Calculated properties

α-cristobalite SiO2(101) with 4.9 single silanols per nm², C atom (in a molecule with no bond to the surface; bonded to 2 H and 2 C; C-C 1.52 to 1.53 Å) of intact adsorbed BuPO3H2, coverage 0.61 per nm²
functional: r2SCAN ΔSCF on r2SCAN+rVV10 geometries
remark: its lab check passed, but had no case like this
carbon 1s ionisation energy referred to the adsorbate-free surface's vacuum level after calibration against a single measured line: 290.34 eV